Q: What does DFT (r2SCAN) give for Al2S2Te (I41md) (remark: doubtful: two programs disagree under PBEsol)?
A: The volume is 25.7 Å³/atom.

Q: What does mBEEF give for ZrNbGe2Sb2 (P4mm) ((001) biaxial strain, ε = -3%)?
A: The volume is 18.9 Å³/atom.

Task: estimate the hybrid DFT (HSE06) result for IrGe2 (Pnnm).
Answer: volume 17.0 Å³/atom

Task: estimate the HISS result for Ni3In2Bi (P6/mmm).
Answer: volume 17.2 Å³/atom